First-principles data

low-density a-InGaZnO₄ model with ρ = 4.75 g·cm⁻³, Ga atom (bonded to 4 O; 2.72 Å from the defect) at an O vacancy (charge 0; the missing O was bonded to 1 In, 1 Ga and 1 Zn; nearest metals In at 1.5 Å, Zn at 1.7 Å, Ga at 2.7 Å, Zn at 2.9 Å and Zn at 3.5 Å)
functional: DFT-r2SCAN
remark: not checked against measurements; a learned potential made the glass; includes a lasting rearrangement of the glass; with the core hole its sign may differ
initial-state gallium 1s core-electron binding energy minus its mean value in the film without defects: 0.15 eV
ΔEB(Ga 1s, initial state) with respect to the same site in the defect-free cell: 0.10 eV

amorphous phase of In-Ga-Zn-O with 1:3:2 cation stoichiometry, Ga atom (bonded to 4 O; 3.05 Å from the defect) at an O vacancy (charge 0; the missing O was bonded to 1 In, 1 Ga and 1 Zn; nearest metals Zn at 1.5 Å, Ga at 1.6 Å, In at 2.5 Å, Ga at 3.1 Å and Ga at 3.1 Å)
functional: DFT-r2SCAN
remark: not checked against measurements; a learned potential made the glass; with the core hole its sign may differ
initial-state gallium 1s core-electron binding energy minus its mean value in the film without defects: -0.14 eV
ΔEB(Ga 1s, initial state) with respect to the same site in the defect-free cell: -0.09 eV

Ga₂O₃ in the amorphous state, Ga atom (neighbours O at 1.78, 1.84, 1.85 and 1.86 Å; nearest metal Ga at 2.80 Å; 2.35 Å from the defect) at an O vacancy (charge +2; the missing O was bonded to 3 Ga; nearest metals Ga at 2.2 Å, Ga at 2.4 Å, Ga at 2.7 Å, Ga at 3.4 Å and Ga at 3.5 Å)
functional: DFT-r2SCAN
remark: not checked against measurements; a learned potential made the glass; without the cell's charged background, about 0.2 eV higher per unit of positive charge; with the core hole its sign may differ
initial-state gallium 1s core-electron binding energy minus its mean value in the film without defects: 0.11 eV
ΔEB(Ga 1s, initial state) with respect to the same site in the defect-free cell: 0.23 eV

amorphous In-Ga oxide (In:Ga = 1:1), Ga atom (bonded to 4 O; 3.97 Å from the defect) at an O vacancy holding two H (charge 0; as two H on metals; the missing O was bonded to 1 In and 2 Ga; nearest metals Ga at 1.9 Å, Ga at 2.0 Å, In at 2.2 Å, In at 3.2 Å and Ga at 3.2 Å)
functional: DFT-r2SCAN
remark: not checked against measurements; a learned potential made the glass; with the core hole its sign may differ
initial-state gallium 1s core-electron binding energy minus its mean value in the film without defects: -0.04 eV
ΔEB(Ga 1s, initial state) with respect to the same site in the defect-free cell: 0.02 eV